Calculated properties

crystal  space group  method  result  experimental value
Al3 In1 N4  Pmn2_1  DFT-r2SCAN  density 4.54 g/cm³; energy above competing phases 23 meV/atom; cohesive energy 5.27 eV/atom  -
As2 Mg1 O6  C2/c  DFT-r2SCAN  hole self-trapping energy 0.96 eV; depth of the self-trapped hole's level 2.56 eV; depth of the level of a hole self-trapped on O 2.56 eV  -
Ca1 O6 Pt1 Te1  P312  r2SCAN+rVV10  volume 13 Å³/atom  -
Ba3 Ge1 K1 Se3  I-43m  DFT-r2SCAN  formation energy -1.8 eV/atom  -
Ag1 F6 Hf1  C2/m  r2SCAN+rVV10  largest atomic moment 0.64 μB; magnetisation 0.00 T; lead of parallel spins over the best other order -7 meV per magnetic atom  -
Al4 Cu1 Ge2 Na2 Pt1  I4/mmm  DFT-r2SCAN  net magnetic moment 0.0 μB/atom  -
B3 In2 O9 Tl1  C2/c  r2SCAN+rVV10  density-of-states mass of the electrons 0.51 mₑ; density-of-states mass of the holes 5.80 mₑ; electrons' least distance to the next band, among the states near their edge 0.79 eV; electron mass in the lightest direction 0.43 mₑ; electron mass in the heaviest direction 0.77 mₑ; distance from the electrons' edge to the other spin's 0.00 eV  -
Li4 N6 Si2 Sr3  C2/m  PBE0  formation energy -1.0 eV/atom  -
Co2 Zn1  P2_1/m  DFT-r2SCAN  energy above competing phases 83 meV/atom; states at Fermi level 0.65 per eV per atom  -
CuMgBe2AlO5  R3m  DD-r2SCANH with spin-orbit coupling  excess of the least direct gap over the band gap by DD-r2SCANH 0.09 eV  -
C19 Sc11 V8  R3m  DFT-r2SCAN  volume 12 Å³/atom  -
(013)-oriented B1 Pt1 Re5 surface  Cmcm  DFT-r2SCAN  work function 5.1 eV  -
LiSrCaMg2AlN4  C2/m  DFT-HSE06  theoretical band gap 2.7 eV  -
B8 Mn9 Si2  Immm  DFT-r2SCAN  volume 9 Å³/atom  -
Nb2O5 (niobium(V) oxide)  Pnma  DFT-r2SCAN  formation energy -2.8 eV/atom  Nb2O5 (phase not stated): formation enthalpy = -1905.8 kJ/mol, or -2.8218 eV/atom
Be5 N4 Ti1  P6_3/mmc  DFT-r2SCAN  volume 7 Å³/atom  -